rev-vdW-DF2 predicts that the band of the antisymmetric N-H stretch of NH2 bonded to Si (2 modes per cell) at the reacting site after the step N-H* + HfCl4 → N-HfCl3* + HCl on (2×1)-reconstructed Si(100) surface with each dimer capped by one NH2 and one H and all NH2 on the same side of the row (cell covering 1.2 square nanometres) (remark: the product may have lower forms) has a harmonic band position averaged over modes with intensities as weights of 3470 cm⁻¹.
PBEsol gives the band of the O-H stretch of OH bonded to Hf (the 2nd highest in wavenumber of 3 such; one mode per cell) at the reacting site before the step Hf-O-H* + SiH3(NiPr2) → Hf-O-SiH3* + HNiPr2 (earlier: HfCl4 binds at O-H and loses Cl as HCl, then H2O replaces the grafted group's Cl with OH, releasing HCl (three times)) on hydroxylated (101) face of α-cristobalite SiO2 with 4.9 OH nm⁻² present as single silanols (cell covering 1.6 square nanometres) (remark: such values missed their lab check in r2SCAN+rVV10) a harmonic frequency of 3752 cm⁻¹.
rev-vdW-DF2 gives the band of the C-C stretch of CH3 bonded to C (mixed with the rock of CH3 bonded to C; the lower in wavenumber of 2 such; one mode per cell) at the reacting site after the step Hf(NEtMe)4 → Hf(NEtMe)3* + NEtMe* on clean (0001) surface of the β polymorph of Si3N4 (cell covering 1.5 square nanometres) (remark: such values missed their lab check in r2SCAN+rVV10; the product may have lower forms) a harmonic frequency of 891 cm⁻¹.
PBEsol at r2SCAN's lattice predicts that the C–Ga complex (C(Al)–Ga(Al)) in α-Al2O3 (charge +1, C1 symmetry, local vibrational mode: the highest of 3) (remark: its lab check passed, but had no case like this) has a harmonic vibrational frequency of 1402 cm⁻¹.